First-principles data

Formula & Case & Functional & Remark & Energy relative to AbC AbbA stacking [meV per unit cell] & Interlayer distance between facing atomic planes [Å] & Electrostatic potential step Δφ across the slab (vacuum above minus below) [mV] \\
\hline
bilayer of GaSe-type Ga2SeTe (Se-Ga-Ga-Te from the bottom) on SnSe2 with its upper layer shifted 7/12 of the cell's long diagonal from AbC CaaC stacking & letters read from the bottom, capitals for anions, all layers strained to one lattice, AbC AbbA stacking at 1/3 & r²SCAN+rVV10 & not checked against measurements & 13.30 & 3.273 & 421.1 \\